Simulation summary

O vacancy near the amorphous SiO$_{2}$/amorphous InGaZnO$_{4}$ interface (model 2), 1.8 Å into the amorphous SiO2 from interface 1, total charge 0, reaction: Si-Si + a free H atom → Si• + H-Si, or a bridge of H | r2SCAN meta-GGA (remark: one path at one site in one model; may include a change elsewhere in the stack; not checked against measurements) | energy of the initial state relative to the neutral site alone and a free H atom: 0.02 eV | energy of the transition state relative to the neutral site alone and a free H atom: 0.09 eV | energy of the final state relative to the neutral site alone and a free H atom: -2.52 eV